Simulation summary

Calculations on interstitially incorporated H close to where an amorphous HfO2 film meets a single layer of WSe2 (0.4 Å into monolayer WSe2 from interface 2, bonded to 1 O in charge state +1 and to 1 Hf in charge state -1) with r²SCAN+rVV10 (remark: one site in one model; shallow levels aren't counted; its depth differs with its charge) yield a q (stable for all E_F in the 1L-WSe2 gap) of 1 e.
Calculations on an N-vacancy–F complex near the interface of h-BN on a single WSe2 layer (1.9 Å into the h-BN from interface 1) with TASK (remark: one site in one model; shallow levels aren't counted; includes a wider rearrangement of the stack; its depth differs with its charge) yield a q (stable for all E_F in the 1L-WSe2 gap) of 0.00 e.